{"formula": "mu-W6Fe7(10-11) surface", "case": "4.0 Å thick layer", "xc": "PBEsol+SOC", "near-Fermi-level density of states (DOS, window half-width ≈ 0.2 eV) [states/eV per atom]": 1.271, "maximum atom-resolved spin moment [μB]": 2.337, "maximum absolute local orbital moment [μB]": 0.125}
{"formula": "RhAuCuZn(110) surface", "sg": "F-43m", "case": "10.6 Å thick layer", "xc": "DFT-LDA", "near-Fermi-level density of states (DOS, window half-width ≈ 0.2 eV) [states/eV per atom]": 0.384}
{"formula": "SrCuGa2Al(100) surface", "sg": "I-4m2", "case": "6.3 Å thick layer", "xc": "r2SCAN+SOC", "remark": "doubtful", "near-Fermi-level density of states (DOS, window half-width ≈ 0.2 eV) [states/eV per atom]": 0.447}
{"formula": "NiAl", "sg": "P3m1", "xc": "DFT (PBEsol)", "near-Fermi-level density of states (DOS, window half-width ≈ 0.2 eV) [states/eV per atom]": 0.581}